Simulation summary

PBEsol gives Mn2NiAuSb2 [#160] (at 4 GPa) a volume change of -3.427 %. PBE predicts that AgNiAsBr [#160] (at 4.5 GPa) has a volume change of -6.670 %. PBEsol predicts that AlGe2TaO6 [P4/mmm] (at 5 GPa) has a volume change of -2.357 %. r2SCAN gives CsLiCoF4 [#123] (at 1.5 GPa) a volume change of -3.578 %. PBE gives NiCoIn [#194] (at 4 GPa) a volume change of -2.780 %. PBEsol predicts that CoNiAl2 [#123] (at 4.5 GPa) has a volume change of -2.324 %. PBE gives LuTiSeO6 [#149] (at 4 GPa) a volume change of -2.559 %. PBEsol predicts that Au3Ag2Cu2Al2 [#156] (at 6 GPa) has a volume change of -3.735 %. PBEsol gives Sc2AlP3 [#187] (at 10 GPa) a volume change of -8.111 %. PBE predicts that ScIn2GaO6 [#187] (at 6 GPa) has a volume change of -3.456 %. PBE gives TiTaW2N4 [#156] (at 6 GPa) a volume change of -2.378 %. PBEsol gives 14H-SiC [#156] (at 2.5 GPa) a volume change of -1.094 %. rVV10 gives Ge3SiC2 [#156] (at 1 GPa) a volume change of -1.827 %. PBEsol predicts that MnGa2SiO6 [P-6m2] (at 9 GPa) has a volume change of -5.691 %. LDA predicts that BaZnVO4 [#107] (at 2.5 GPa) has a volume change of -2.493 %. r2SCAN gives SrZrSe3 [P63/mmc] (at 2 GPa) a volume change of -4.329 %.